Rb3ZrS3 (C2/m)
functional: r2SCAN+rVV10
density: 3.17 g/cm^3
decomposition energy ΔE_d (compound minus competing phases): 45 meV/atom
cohesive energy of the solid: 4.05 eV/atom

ZrMoAl (Amm2)
functional: r²SCAN
density: 6.63 g/cm^3
decomposition energy ΔE_d (compound minus competing phases): 22 meV/atom
cohesive energy of the solid: 5.33 eV/atom
density of states at the Fermi level: 0.85 per eV per atom